First-principles data

Calculations on Nb2O3F3 in R-3m, No. 166 with r2SCAN yield an interband ε2 (3 eV) of 0.84 and an interband ε2 (5 eV) of 1.3.

With r²SCAN+U, we obtain for MnNiO2F2 in P2/c, No. 13 an electrons per atom (filled shells, F 2p) of 5.7 and a band centre from the valence band top (filled shells, F 2p) of -4.44 eV.

Calculations on CrTl4Se4 in C2/m, No. 12 with HSE06 yield a calculated band gap of 0.0 eV.

Calculations on MgAu2Zn4 in P42/mnm with r2SCAN yield an interband ε2 (0.5 eV) of 85, an interband ε2 (0.75 eV) of 83, an interband ε2 (1 eV) of 41, an interband ε2 (1.25 eV) of 22, an interband ε2 (1.5 eV) of 19 and an interband ε2 (2 eV) of 19.

Calculations on ZrScN2 in R-3m, No. 166 with r2SCAN yield an elastic constant (C11) of 469 GPa, an elastic constant (C12) of 115 GPa, an elastic constant (C13) of 128 GPa, an elastic constant (C33) of 451 GPa, an elastic constant (C44) of 177 GPa and an elastic constant (C14) of 9.2 GPa.

Calculations on NbZr3O in Pm-3m, No. 221 with r2SCAN yield a volume of 18 Å³ per atom.

Calculations on La6SbAs3Te2 in C2/m, No. 12 with r²SCAN+rVV10 yield a nearest neighbours (La–As) of 3.05 Å, a nearest neighbours (La–Sb) of 3.23 Å and a nearest neighbours (La–Te) of 3.27 Å.

Calculations on Zr3TiF15 in C2/c with r²SCAN+U yield a site moments (Ti) of 0.73 μB.

Calculations on Pt6WV in P-6m2, No. 187 with r2SCAN yield a calculated band gap with spin-orbit coupling of 0.00 eV.

With r2SCAN, we obtain for IrMg in Cmmm, No. 65 a mean Bader basin volume (Mg) of 5.0 Å³ and a mean Bader basin volume (Ir) of 25.2 Å³.

Calculations on GaPt5Mg6 in Immm, No. 71 with r2SCAN yield an absorption of a small sphere in water (400 to 700 nm) of 21 μm²/μm³ and an absorption of a small sphere in water (700 to 1350 nm) of 3.8 μm²/μm³.

With r2SCAN, we obtain for Sr2Ir2Ga2B in C2/m an elastic constant (C11) of 68.0 GPa, an elastic constant (C12) of 45.5 GPa, an elastic constant (C13) of 32.6 GPa, an elastic constant (C22) of 137 GPa, an elastic constant (C23) of 19.9 GPa and an elastic constant (C33) of 113 GPa.